When FeSb (P63/mmc) is measured, the density is 8.05 g/cm³ (hexagonal, X-ray diffraction) and a = 4.068 Å (NiAs type). Within PBEsol, hexagonal iron monoantimonide [P63/mmc, no. 194] (remark: not the ground state) is found to have a mass density of 8.827 g/cm3, an average nearest-neighbour interatomic distance of 2.534 Å, a cell parameter a of 3.949 Å, a cell length c of 4.949 Å and a mean distance d_avg of the 8 nearest atoms from the Fe site of 2.564 Å. orthorhombic AgCuAs2S2 [Pmn21, no. 31] (+1% biaxial strain in the (001) plane) was studied in PBE+D3(BJ), where its density of states within about 0.4 eV of the Fermi energy equals 0.102 states/eV per atom.